rev-vdW-DF2 predicts that NbF$_{5}$* on NbSi$_{2}$(10$\bar{1}$2) (Si-terminated) with 5.2 I per nm² pre-adsorbed (surface cell area 1.53 nm²) has a longest Nb-F bond length within the adsorbate of 1.90 Å.